amorphous Ga-Zn oxide (Ga:Zn = 1:2), Zn atom (bonded to 5 O; 3.77 Å from the defect) at interstitial H (charge -1; as H on metal; nearest metals Zn at 1.6 Å, Zn at 1.7 Å, Zn at 2.0 Å, Zn at 2.7 Å and Zn at 3.4 Å) | r²SCAN (remark: not checked against measurements; a learned potential made the glass; usually not the lowest form at this charge; without the cell's charged background, about 0.2 eV higher per unit of positive charge; with the core hole its sign may differ) | initial-state contribution to the Zn 1s binding energy shift from the average over Zn atoms in the defect-free film: -0.72 eV | Zn 1s binding energy shift without final-state effects, relative to the same atom in the absence of the defect: -0.15 eV
one added water molecule (whole or as two hydroxyls) in amorphous In-Ga-Zn oxide (In:Ga:Zn = 1:4:1) | HSE06 (relaxed in HSE06) (remark: a learned potential made the glass; not checked against measurements, and a related check on crystals missed) | site-to-site standard deviation beside voids of the dissociated-minus-intact energy (two hydroxyls minus whole molecule): 0.35 eV
OOH adsorbed on PF3-precovered Rh(111) with 3.0 PF3 per nm², slab cell with a surface area of 1.01 nm² | RPBE//rev-vdW-DF2 (remark: the same calculation in rev-vdW-DF2 missed its lab check on clean surfaces; an adsorbed state may be short-lived) | reaction energy of formation from gaseous H2O and gaseous H2: 3.76 eV
HfO2 [Pca21], C on O's site, on the O site with 4 Hf neighbours at a mean 2.18 Å, net spin 0 μB at charge +2 and 1 μB at charge +1, in a metastable form at charge +1 | DD-r²SCAN (remark: it has rearranged away from the named sites; such values missed their lab check) | E_rel (q = +2, from the q = +1 geometry): 1.23 eV | Huang–Rhys factor on the q = +2 potential energy surface, starting from the q = +1 structure: 42 | effective phonon frequency ħΩ for charge state +2 in the +2/+1 configuration coordinate diagram: 25 meV | E_rel (q = +1, from the q = +2 geometry): 1.17 eV | Huang–Rhys factor on the q = +1 potential energy surface, starting from the q = +2 structure: 38 | effective phonon frequency ħΩ for charge state +1 in the +2/+1 configuration coordinate diagram: 26 meV
α-quartz GeO2, Si_Ge–F_O pair, charge +1, atom: F with 1 Si at 1.59 Å, part of the defect | r²SCAN ΔSCF (remark: such values missed their lab check, which had only other elements) | F 1s binding energy minus that of fluorine substituting for oxygen in charge state +1: -1.38 eV | initial-state component of the F 1s XPS chemical shift, referenced to fluorine substituting for oxygen in the +1 charge state: -2.27 eV | core-hole screening contribution to the F 1s binding-energy shift with respect to substitutional F_O with charge +1: 0.89 eV
Mg-doped monoclinic HfO2 (P21/c) with Mg on 6.25% of cation sites and charge-compensating vacancies on 3.12% of O sites, epitaxial constraint: polar phase (111), biaxial strain 0%, orientation of lowest energy for this phase, 1 SQS, Hf30Mg2O62 | GGA-PBEsol (remark: not checked against measurements; the monoclinic phase is strongly distorted) | total energy relative to the ferroelectric orthorhombic (Pca2_1) film: 26.4 meV per formula unit
IrAl [#221], Rh_Al center | PBEsol on r²SCAN geometries (remark: not checked against measurements; may not be converged with the cell's size) | heat of solution of rhodium (references: bulk Rh and bulk Al): 2.67 eV
the gas-phase protolysis Al(CH3)ClI + HI → AlClI2 + CH4 | ωB97X-D3(BJ) | d(Al-C) for the reacting bond of reactant 1: 1.93 Å | Al-C Mayer BO (reacting bond, reactant 1): 1.13 | Hirshfeld charge q_Al in reactant 1: 0.50 e | second reactant's reacting H–I bond length: 1.61 Å | Mayer bond order of the reacting H-I bond in the second reactant: 0.99
diamond cubic Si [Fd-3m], Au on Si's site next to interstitial Cr, charge +1, spin 1, about C3v symmetry, nucleus: Si with 4 Si at 2.35 to 2.36 Å, 8.21 Å from the atom with the most spin, mean of 3 alike | DD-PBE0 on HSE06 geometries (remark: may be spin-contaminated; the isotropic part lacks core polarization) | Si-29 contact hyperfine constant: 5.49 MHz | anisotropic ²⁹Si hyperfine constant b (A∥ = a + 2b): 1.97 MHz
wurtzite AlN co-doped with 25% Mg and 25% Hf on the cation sublattice, with the dopants forming complete columns along the c axis, Al24Mg12Hf12N48 supercell, cell shape and volume relaxed to zero stress | r²SCAN (remark: the same calculation in r2SCAN+rVV10 missed its lab check) | kt2 (electromechanical coupling): 23.1 %
cleavage of the In–O bond by aqueous OH⁻ in the In(OH)2(H2O)-OIn(OH)2(H2O) cluster model of In2O3, 3 additional explicit water molecules, 1 M etchant, hydrolysis | ωB97M-V/SMD//B3LYP-D4 (remark: this method missed its lab check; includes the metal's uptake of water; the metal may hold too few waters; forms with a further bridge, which can be much lower, were left out) | reactant-complex free energy at 25 °C, referenced to the free reactants: -68.8 kJ/mol | ΔG of the product complex vs. separated reactants (25 °C): -44.2 kJ/mol
non-crystalline Ga2O3, Ga atom (bonded to 5 O; 2.71 Å from the defect) at interstitial H (charge -1; as H on metal; nearest metals Ga at 1.5 Å, Ga at 2.6 Å, Ga at 2.6 Å, Ga at 2.7 Å and Ga at 3.4 Å) | LAK on r²SCAN geometries (remark: such values missed their lab check; a learned potential made the glass; usually not the lowest form at this charge) | nuclear quadrupole coupling constant C_Q of ⁷¹Ga: 15.2 MHz